Formula & Symmetry & System & Functional & E_ads(Cl) from the RPA [eV] & RPA adsorption energy of OH [eV] & Adsorption energy difference (Cl minus OH) in the random phase approximation [eV] \\
\hline
Mg12Zn7Al2(0001) slab & P-3, #147 & sites: 1 & RPA, on RPBE's structures & -1.90 & -1.77 & -0.13 \\